DFT results

## a-SiO$_{2}$ (4.1 Si-CH$_{3}$/nm²), surface C atom (bonded to 3 H; 1.3 Å below the adsorbate-free surface's top heavy atom) beside reacted atomic Cl (bonded to the surface, from which CH3 came loose), adsorbed at an areal density of 0.69/nm²
r2SCAN+rVV10 results
remark: one small patch, and a learned potential made the glass; other products may be lower
bond length C-H: 1.08 Å